Computed values

Compound & Symmetry & System & Theory & Remark & Result \\
\hline
CrInTe$_4$ & P2/m & uniaxially strained by -1.5% along [010] & SevenNet-l3i5 (machine-learned potential) & - & strain energy 0.573 meV/atom; stress along the uniaxial loading direction (positive for tension) -0.474 GPa \\
Ti$_4$CoAu & P4/mmm & - & EAM (force field) & doubtful: it relaxed to a cell whose proportions differ from the given one's by over 8% & volume 17 Å3/atom \\